Simulation summary

Within WC, Pb2AlTaO6 [Fm-3m] (remark: without LO-TO splitting) is found to have a top optical phonon of 822 cm⁻¹.
Sn3S2Te [P-3m1] was studied in r²SCAN (remark: without LO-TO splitting), where its top optical phonon equals 218 cm⁻¹.
Rh3Ag2Sb [P-3m1] (-1.2% biaxial strain in the (0001) plane) was studied in optB86b-vdW, where its density of states within about 0.2 eV of the Fermi level equals 0.874 states/eV per atom.
CaHfIr [P4/nmm] was studied in PET-OMat-S (machine-learned potential), where its shear modulus (Hill average) equals 21.54 GPa, its Young's modulus (Hill average) equals 58.43 GPa, its elastic constant C11 equals 112.8 GPa, its elastic constant C12 equals 71.48 GPa, its elastic constant C13 equals 50.13 GPa and its elastic constant C33 equals 71.62 GPa.